Simulation summary

Co4GeSi (P-6m2) (6 GPa) was studied in PBEsol, where its cell volume per atom equals 10 A^3/atom.